Calculated properties

KPaV2O8 in P-3m1; r2SCAN; effective mass of conduction electrons within the a–b plane: 1.5 mₑ; me* along c: 13 mₑ
ScRu2RhC in P4/mmm, 99Ru Mössbauer spectrum; r2SCAN; δIS (Ru, rel. to Ru metal): -0.32 mm/s; ruthenium nuclear quadrupole coupling e²Qq: 0.46 mm/s; zz component of the Ru electric-field-gradient tensor in its principal axis system: 5.95 ×10²¹ V/m²; ruthenium electric field gradient (EFG) asymmetry parameter: 0.46
La2CrRh3As4 in P-4m2; r2SCAN; modulus of the chromium nuclear quadrupole coupling e²Qq/h: 6.32 MHz; highest Cr NQR frequency: 3.16 MHz
Ba2CaSnSe4 in #10; r2SCAN+rVV10; barium 5p occupation number per atom: 6.0; normalized first moment of the occupied Ba 5p projected density of states about the VBM: -12.80 eV; tin 5s occupation number per atom: 1.9; normalized first moment of the occupied Sn 5s projected density of states about the VBM: -5.26 eV; tin 5p occupation number per atom: 1.7; selenium 4p occupation number per atom: 5.2
CuAu14Ga in #38; r2SCAN; plasma frequency ωp: 6.38 eV; √⟨v_F²⟩: 9.64 ×10⁵ m/s; ρλ: 12.4 ×10⁻¹⁶ Ω m²; lowest free-carrier plasma energy: 6.15 eV; maximum plasma energy ħω_p: 6.78 eV; best-axis ρλ: 11.3 ×10⁻¹⁶ Ω m²
SrSeO4 in #64; r2SCAN shifted to the HSE06 gap; zero-frequency electronic refractive index: 1.67; ε_inf: 2.79; refractive index n (λ = 589 nm): 1.69; long-wavelength birefringence: 0.054; Δn at 589 nm: 0.056; νd: 59
C7H6ClNS in P-1; r2SCAN+rVV10; effective mass of holes at an angle of 17° to [1−10]: 7.0 mₑ; effective mass of holes at an angle of 4° to [110]: 8.7 mₑ
La3Au2In in #123; r2SCAN; lanthanum 5d occupation number per atom: 2.2; lanthanum 5d band centre (filled states only, Fermi level at zero): -2.21 eV; lanthanum 4f occupation number per atom: 0.2; lanthanum 4f band centre (filled states only, Fermi level at zero): -1.74 eV; gold 5d occupation number per atom: 9.6; gold 5d band centre (filled states only, Fermi level at zero): -4.88 eV